DFT results

- Sr2InPbP [P21/m]: r2SCAN+rVV10 average atomic basin volume of strontium from Bader analysis 21.9 Å3, average atomic basin volume of indium from Bader analysis 31.2 Å3, average atomic basin volume of lead from Bader analysis 50.5 Å3, average atomic basin volume of phosphorus from Bader analysis 37.3 Å3
- cobalt antimony sulfide (CoSbS) [P2<sub>1</sub>3, #198]: r²SCAN average atomic basin volume of cobalt from Bader analysis 11.5 Å3, average atomic basin volume of antimony from Bader analysis 19.9 Å3, average atomic basin volume of sulfur from Bader analysis 18.2 Å3